[DD-PBE0 + transition-state theory with r2SCAN prefactors] interstitial H in a-InGaZnO4 at a reduced density of 5.24 g/cm³, mean over sites (remark: a learned potential made the glass; not checked against measurements; in r2SCAN it would probably ionise first at some sites): log10 of the jump rate in Hz at 100 °C, lowest-barrier H hop between metal neighbours, charge state -1 = 3.3, log10 of the jump rate in Hz at 250 °C, lowest-barrier H hop between metal neighbours, charge state -1 = 6.0, log10 of the jump rate in Hz at 400 °C, lowest-barrier H hop between metal neighbours, charge state -1 = 7.6
[r2SCAN] low quartz (silica), copper interstitial adjacent to a tin-on-silicon substitution, charge +1: Bader effective charge of an individual O atom at a distance of 1.2 Å from the defect center = -1.43 e, Bader effective charge of an individual O atom at a distance of 1.7 Å from the defect center = -1.44 e, Bader effective charge of an individual Si atom at a distance of 2.8 Å from the defect center = 3.25 e, Bader effective charge of an individual O atom at a distance of 2.8 Å from the defect center = -1.42 e, Bader effective charge of an individual Si atom at a distance of 3.0 Å from the defect center = 3.25 e, Bader effective charge of an individual O atom at a distance of 3.1 Å from the defect center = -1.41 e